DFT results

compound  symmetry  system  theory  remark  magnetic moment per atom [μB per atom]
MnS2  Pnnm  -  LDA  not the ground state  0.3
CoO₄Sb  I-4m2  +1.6% (100) biaxial strain  PBE  doubtful  0.2
FeAl2F9  P-3m1  +1% biaxial strain in the (0001) plane  PBE  -  0.4
Co₂FeMnNi₄  Pmm2  -  PBE  -  1.3
Mn2OTe  P-6m2  -  HSE06  -  0.0
Ag₃F₁₂Fe₄Rb  Pm  -  r2SCAN  -  0.0
CoRu  R-3m  shear strain of +1.8% between the [11-20] and [1-100] directions  PBEsol  not the ground state  0.4
AlB2-type CrB2  P6/mmm  at 4 GPa  r2SCAN  -  0.7
FeMn₂Na₆O₆  C2/c  -  PBE+U  -  0.0
Br₄CuNaRb  I-4m2  -  PBEsol  doubtful  0.1
ClFeO  P2/c  -  PBEsol  -  0.0
Cu₄F₇Ni  F-43m  -  PBE+U  -  0.2